Computed values

Crystal, Functional, Remark, Result
pseudomorphic Au/V(100), rev-vdW-DF2, the same calculation in r2SCAN+rVV10 missed its lab check on wetting, "per-atom energy of deposited monolayer 1 relative to the unstrained bulk metal (negative if the film wets the substrate) -0.98 eV; differential formation energy per atom of monolayer 2 (reference: unstrained bulk metal) -0.08 eV; differential formation energy per atom of monolayer 3 (reference: unstrained bulk metal) 0.06 eV; Δγ = (EML/sub − E_sub − N E_bulk)/A -1.78 J/m2; mean adatom binding energy in the first ML, gas-phase atom reference (positive = bound) 4.35 eV; energy per film atom to move the first monolayer from on top of the substrate to just below its top layer 1.32 eV"
pseudomorphic Cu on bare cubic TaN(100), rev-vdW-DF2, "the same calculation in r2SCAN+rVV10 missed its lab check on wetting; depends on the slab's thickness, as the crystal is unstable; includes a change of the substrate itself; a soft, vacancy-free slab, unlike the real crystal; the slab's layers can slide, which moves energies by 0.2 eV", "per-atom energy of deposited monolayer 1 relative to the unstrained bulk metal (negative if the film wets the substrate) 0.76 eV; Δγ = (EML/sub − E_sub − N E_bulk)/A 1.27 J/m2; mean adatom binding energy in the first ML, gas-phase atom reference (positive = bound) 2.83 eV"